Calculated properties

Calculations on a Zn atom (neighbours O at 1.94, 1.99, 2.00 and 2.02 Å; nearest metal Zn at 2.83 Å; 3.67 Å from the defect) at an O vacancy (charge +1; the missing O was bonded to 2 In and 1 Zn; nearest metals In at 2.1 Å, Zn at 2.4 Å, Zn at 2.8 Å, Zn at 3.7 Å and Ga at 4.0 Å) in a-InGaZnO<sub>4</sub> at a low density of 4.75 g/cm³ with r²SCAN (remark: not checked against measurements; a learned potential made the glass; the isotropic part lacks core polarization; this form is never the stable one in HSE06) yield an isotropic ⁶⁷Zn hyperfine coupling of 12.6 MHz, a principal ⁶⁷Zn hyperfine value (smallest in size) of 11.9 MHz, a principal ⁶⁷Zn hyperfine value (middle in size) of 12.1 MHz and a principal ⁶⁷Zn hyperfine value (largest in size) of 13.7 MHz.